Formula	Symmetry	System	Method	Remark	Result
AgNiO2	-	(100) film, about 10 Å thick (on the ordered crystal's own axes)	DFT (LDA)	-	work function 5.7 eV
TaV₃Te₈	P6̄m2, no. 187	Se_Te (site 4 of 4), substituted fraction x = 1/24	HISS	doubtful: the cells may be in different spin or electronic states, so their differences needn't come from the stated change	net spin moment of the cell 12.25 μB; largest spin moment on one atom 1.969 μB
2H delafossite YCuO₂	-	-	SevenNet-0 (machine-learned potential)	-	formation energy -2.4 eV/atom
α-TiCr₂	-	Y_Cr, substituted fraction x = 1/16	DFT-r2SCAN	-	lattice constant a 6.923 Å; mean distance from the doped site to its 6 nearest neighbours 2.616 Å; change in volume per atom 4.444 %
Al4TeSeS2	Cm	-	r2SCAN+D3(BJ)	-	density 3.164 g/cm³; mean distance to the nearest neighbour 2.407 Å; lattice constant a 16.61 Å; lattice constant b 3.739 Å; lattice constant c 6.448 Å; β of the conventional cell 97.16 °
PtAl₄Ge(101) slab	P4/mmm, no. 123	10.3-Å-thick slab	HISS+SOC	-	calculated band gap 0.0 eV
Fe₅Sn	P3̄m1, no. 164	neutral Sn_Fe (next to 12 Fe and 2 Sn), 36 atoms per supercell	GAM	-	density of states within about 0.4 eV of the Fermi level 0.622 states/eV per atom; spin polarisation near the Fermi level -46.60 %; net spin moment of the cell 74.18 μB; largest spin moment on one atom 2.725 μB
RbAuTe	P6₃/mmc, no. 194	Sb_Te, substituted fraction x = 1/8	DFT-PBEsol	-	substitution energy 0.8 eV